Computed values

With transition-state theory on rev-vdW-DF2//r2SCAN+rVV10, we obtain for MoO2Cl2 adsorbed on bare Ir(111) (1.02 nm² cell) (remark: this method missed its lab check on desorption; the adsorbed molecule has a nearly broken bond) an activation energy for molecular desorption from the Arrhenius equation at 250 °C of 1.69 eV, a log10 of the rate constant for non-dissociative desorption in s⁻¹ at 150 °C of -2.1, a log10 of the rate constant for non-dissociative desorption in s⁻¹ at 250 °C of 1.7, a log10 of the rate constant for non-dissociative desorption in s⁻¹ at 350 °C of 4.3 and a log10 of the rate constant for non-dissociative desorption in s⁻¹ at 450 °C of 6.2.

Calculations on the reaction N-H* + HfCl4 → N-HfCl3* + HCl at a full inhibitor layer of benzotriazole (bound by benzotriazole + NH2* → C6H4N3* + NH3; 3.4 per nm²), less one molecule per cell, on amorphous Si3N4 surface with 4.3 NH2 nm⁻² and 4.3 NH nm⁻² (A = 1.16 nm² per cell) with r2SCAN+rVV10 (remark: not checked against measurements; from a constrained structure, not a true saddle; its edge-sharing tetrahedra may be unusually reactive; one patch of a glass that a learned potential made; the slab has a lower form) yield an apparent activation energy relative to the separated reactants of -0.08 eV, a barrier height measured from the adsorbed state of 1.22 eV and a change in transition-state energy on inhibition, inhibited minus uninhibited, most favourable site on each surface of 1.21 eV.

With HISS, we obtain for interstitial oxygen in amorphous InGaZnO4 (at a site where it rests at charge 0 as a peroxide ion, with O bonded to Ga at 1.86 Å, Ga at 2.25 Å, and O bonded to Zn at 1.92 Å) (remark: a learned potential made the glass; not checked against measurements, and a related check on crystals missed; one site in one model; includes a lasting rearrangement of the glass) a transition level (0/2−) below Ec of 1.70 eV and a transition level (0/2−) above Ev of 1.69 eV.

Calculations on the dissociation of MoH5 into MoH4 and H in the gas phase with B2GP-PLYP-D3(BJ)//ωB97X-D3(BJ) (remark: not checked against measurements) yield a bond cleavage energy at 0 K of 2.07 eV.

Calculations on the bond-breaking step that turns adsorbed SiClI2 into adsorbed SiClI plus iodine adatom on Co/Si-terminated CoSi(100) with RPBE//rev-vdW-DF2 yield an energy barrier for the surface reaction from the adsorbed initial state of 0.20 eV.

Calculations on H_i in a-In-Ga-Zn-O (In:Ga:Zn = 1:3:6) (electron chemical potential at the CBM, 32 sampled sites that can bind excess electrons) with DD-PBE0 (remark: a learned potential made the glass) yield a fraction of sites with stable charge state +1 of 56 % and a fraction of sites with stable charge state -1 of 44 %.

With r2SCAN+rVV10, we obtain for the reaction Ta-O + NH3 → Ta-NH2 + H-O of one molecule with one Ta-O bond in amorphous Ta2O5 network (for the bond with the lowest-energy transition state found) (remark: barely checked against measurements; a learned potential made the glass; probably about 0.2 eV too low, to judge by coupled cluster on molecules; the search is unsure in glasses with a metal; the attacked bond doesn't fully break; a higher saddle may lie on the way) a ΔE‡ relative to the molecule's lowest minimum beside the bond of 0.74 eV.

With rev-vdW-DF2, we obtain for Si2H6* → 2 SiH3* on Si-terminated CoSi2(111) a breaking Si–Si bond length in the transition state of 2.57 angstrom, an imaginary frequency of the transition state (magnitude, rigid slab) of 186 cm⁻¹, a net QTAIM charge on the adsorbate in the transition state of 0.07 e and a ZPE(TS) − ZPE(reactant state) of -0.02 eV.